Cd₃MgSeTe₃ (R3m)
functional: SG4
direction-averaged hole mass mh (harmonic mean): 0.206 mₑ

Mg2Sc2Hf (I4/mmm)
functional: PET-MAD-S 1.6 (machine-learned potential)
C44: 48.42 GPa
Poisson's ratio (Voigt–Reuss–Hill average): 0.278
polycrystalline longitudinal elastic wave velocity vl: 4.381 km/s
transverse elastic wave velocity in the polycrystal: 2.429 km/s
Debye temperature derived from elastic moduli: 281.5 K

NbWS4 (R3m)
functional: HSE06+D3(BJ)
calculated band gap Eg: 0.00 eV

C₂H₆N₄Se₂ (P2₁/c)
functional: r2SCAN+D3(BJ)
volume: 11.3 Å³/atom

Cu₂CaGeS₄ (I4̄2m)
functional: RS-DDH
calculated band gap Eg: 2.49 eV

Ti4Co2AgIn4 (P2/m)
functional: BEEF-vdW
DOS within ~0.4 eV of EF: 0.775 states/eV per atom

Co₃RuGeSi₃ (R3), -3% biaxial strain parallel to (0001), zero out-of-plane strain
functional: DFT-PBEsol
magnetic moment: 0.10 Bohr magnetons per atom

Cu₂AgCo₉ (P1̄), ordered, space group P1̄, 50% unlike pairs
functional: DFT-PBEsol
DOS within ~0.4 eV of EF: 1.180 states/eV per atom
electron spin polarization in an energy window around EF: -72.38 %
largest single-site spin moment (m_max): 1.713 Bohr magnetons
ΔE vs. C2/m order: 0.754 meV per atom